Calculated properties

compound, case, method, remark, harmonic wavenumber (intensity-weighted mean) [cm-1]
"hydroxylated α-cristobalite SiO2(101) (single silanols, 4.9 OH/nm²)", "band of the rock of CH3 bonded to N (the 2nd highest in wavenumber of 3 such; 3 modes per cell) at the reacting site after the step B-O-H* + Hf(NMe2)4 → B-O-Hf(NMe2)3* + HNMe2 (earlier: BCl3 binds at O-H and loses Cl as HCl, then H2O replaces the grafted group's Cl with OH, releasing HCl (twice)), 1.6 nm² supercell", rev-vdW-DF2, such values missed their lab check in r2SCAN+rVV10; the product may have lower forms, 1117